Computed values

crystal; space group; system; functional; remark; result
hafnium(IV) oxide; Pca2_1; aluminum-hydrogen pair (Al_Hf–H_i), charge +1, spin 1/2, about C1 symmetry, nucleus: O with 2 Hf at 2.04 to 2.13 Å and 1 O at 2.29 Å, with the most spin; DD-PBE0 on HSE06 geometries; "a lower, rearranged state exists; the electron may be partly the host's own"; "isotropic ¹⁷O hyperfine coupling a -40.6 MHz; axial ¹⁷O hyperfine coupling b (A∥ = a + 2b) -96.8 MHz; quadrupole coupling eQVzz/h of ¹⁷O -10.4 MHz; net spin on the atom (in its Voronoi cell) 0.612 electrons"
alpha-Al2O3; R-3c; C on O's site next to Ca on Al's site, charge 0, spin 1/2, about C1 symmetry, nucleus: O with 3 Al at 1.82 to 2.07 Å, 2.38 Å from the atom with the most spin; HSE06; this charge is never the stable one; "isotropic ¹⁷O hyperfine coupling a -77.9 MHz; axial ¹⁷O hyperfine coupling b (A∥ = a + 2b) -19.1 MHz; quadrupole coupling eQVzz/h of ¹⁷O 2.48 MHz; field-gradient asymmetry η 0.65; net spin on the atom (in its Voronoi cell) 0.115 electrons; net s spin on the atom (in its PAW sphere) 0.010 electrons"
monoclinic zirconium(IV) oxide; P2_1/c; germanium-hafnium pair (GeZr–HfZr), charge -1, spin 1/2, about C1 symmetry, nucleus: O with 1 Ge at 1.84 Å, 1 Zr at 2.07 Å and 1 Hf at 2.15 Å, 1.84 Å from the atom with the most spin; r2SCAN on HSE06 geometries; "this charge is never the stable one; in a test radical the isotropic part was over 25% off the all-electron value"; "isotropic ¹⁷O hyperfine coupling a -49.2 MHz; axial ¹⁷O hyperfine coupling b (A∥ = a + 2b) -13.3 MHz"